Simulation summary

We ran DFT (r2SCAN) on Nb₃V₂B₆ (niobium vanadium boride) [Cmmm, no. 65] and found that its bulk modulus is 281 GPa.

When Zr₄SiC₂As [P6̄m2, no. 187] is calculated with DFT (r2SCAN), the bulk modulus is 162 GPa.

When BaVS₂O₈ [R3̄, no. 148] is calculated with r²SCAN+U, the bulk modulus is 59 GPa.

When Sc5Re24 [I-43m] is calculated with DFT (r2SCAN), the bulk modulus is 301 GPa.

We ran DFT (r2SCAN) on the Y-Mg-Zn compound YMgZn₁₁ [C2/m, no. 12] and found that its bulk modulus is 85 GPa.

When Mg₄RuPtGe₂ (magnesium ruthenium platinum germanide) [P6̄m2, no. 187] is calculated with DFT (r2SCAN), the bulk modulus is 99 GPa.

We ran r²SCAN+rVV10 on Ba2AuP3 [P21/c] and found that its bulk modulus is 57 GPa.

We ran DFT (r2SCAN) on the Hf-Nb-Co compound Hf₂NbCo₂ [Immm, no. 71] and found that its bulk modulus is 171 GPa.

When Ta5Ge3B [P63/mcm] is calculated with DFT (r2SCAN), the bulk modulus is 218 GPa.

We ran DFT (r2SCAN) on MgZnIn₂F₆ (magnesium zinc indium fluoride) [Fm3̄m, no. 225] and found that its bulk modulus is 82 GPa.

When the Ba-Sr-Mg compound BaSr₅Mg₆ [Cmmm, no. 65] is calculated with DFT (r2SCAN), the bulk modulus is 20 GPa.

We ran DFT (r2SCAN) on beta-HfSrS₃ and found that its bulk modulus is 79 GPa.